Within r2SCAN+rVV10, Sr2MgBiP in Cmc2_1 is found to have a splitting of the top two valence bands of 0.05 eV. Within r²SCAN, Ba2Zr3O8 in C2/m is found to have a splitting of the top two valence bands of 0.00 eV. Within r2SCAN+rVV10, C10H16O5 in P21 is found to have a splitting of the top two valence bands of 0.00 eV. RbTmP4O12 in P2_1/c was studied in r²SCAN, where its splitting of the top two valence bands equals 0.00 eV. potassium yttrium double sulfate (KY(SO4)2) in R-3 was studied in r²SCAN, where its splitting of the top two valence bands equals 0.00 eV. Within r2SCAN+rVV10, Cs3KNa2As2 in P3m1 is found to have a splitting of the top two valence bands of 0.00 eV. Within r2SCAN+rVV10, Cs5AsP4Se12 in P42/m is found to have a splitting of the top two valence bands of 0.05 eV. Ba2ZnSbP in P21/m was studied in r2SCAN+rVV10, where its splitting of the top two valence bands equals 0.40 eV.